First-principles data

Cs2Fe2TeI7 (No. 1), dopants far apart by TASK (remark: not the ground state) => net spin moment of the cell 18 μB, largest spin moment on one atom 3.778 μB
ZrPdIn2 (P4/mmm), (110) surface, 6.8 Å film by HISS => work function 4.21 eV
In4Al2P3Sb2As (R3) by r²SCAN => volume 27.1 Å³/atom
ZrNiAuAl (P-3m1), (10-10) surface, 7.4 Å film by HISS+SOC => calculated band gap 0.00 eV